Simulation summary

Q: What does DFT (r2SCAN) give for AlAsO4 (Cmmm, orthorhombic)?
A: The net magnetization is 0.00 μB per atom.